{"compound": "rhombohedral AsSbSTe₂", "space_group": "R3m, no. 160", "method": "PBE+D3(BJ)", "lattice parameter a [Å]": 4.015, "lattice constant c [Å]": 28.45, "volumetric mass density [g/cm³]": 6.071, "mean NN distance [Å]": 2.830, "average spacing between adjacent layers [Å]": 9.482}
{"compound": "L11 NiCu", "space_group": "R-3m", "system": "(10-10) surface, 5.7 Å film", "method": "MEAM (force field)", "surface energy γ [J/m^2]": 1.59}
{"compound": "RuTe2", "system": "(010) film, about 13 Å thick, with Se for the outermost Te", "method": "PBE", "CBM depth below vacuum [eV]": 4.58}
{"compound": "monoclinic ordered Ge₀.₂Si₀.₈", "space_group": "C2/m, no. 12", "system": "(100) surface plane, 16.9 Å film, hydrogen-capped", "method": "GLLB-SC", "theoretical energy band gap [eV]": 1.50, "expt.": "Ge0.2Si0.8 (alloy, amorphous): optical gap 1.62 eV (film, hydrogenated (a-Si1-xGex:H), glow discharge)"}
{"compound": "NiZn", "system": "(110) film, about 8 Å thick, with Mn for the outermost Zn", "method": "BLYP", "net magnetization [Bohr magnetons per atom]": 1.14}
{"compound": "CuPt-ordered InGaAs2", "space_group": "R3m", "system": "(11-20) surface, 8.3 Å film", "method": "PW91", "CBM depth below vacuum [eV]": 3.95}
{"compound": "ferroelectric NaNO₂", "system": "(010) surface plane, 8.1 Å film", "method": "BLYP", "remark": "doubtful: it includes the strain energy of another functional's geometry", "surface energy γ [J/m^2]": 0.38}
{"compound": "trigonal TiSi₃C₄", "space_group": "P3m1, no. 156", "system": "(11-20) surface plane, 6.3 Å film", "method": "r2SCAN", "theoretical direct band gap [eV]": 1.336}
{"compound": "alpha-Rh₂O₃", "system": "(0001) surface plane, 14.0 Å film", "method": "PBE", "theoretical energy band gap [eV]": 0.47, "expt.": "bulk Rh2O3 (corundum, R-3c): optical gap 1.22 eV (298 K, indirect, reflectance)"}
{"compound": "orthorhombic B₃NP₂", "space_group": "Imm2, no. 44", "system": "(100) surface plane, 4.5 Å film", "method": "LAK", "theoretical energy band gap [eV]": 0.00}
{"compound": "TaCo2Cu", "space_group": "P3m1", "system": "(11-20) surface, 5.3 Å film", "method": "PBE", "net magnetization [Bohr magnetons per atom]": 0.64}
{"compound": "tetragonal LiFeP", "space_group": "P4/nmm, no. 129", "system": "(100) surface plane, 3.7 Å film", "method": "PBE", "remark": "doubtful", "work function φ [eV]": 4.03}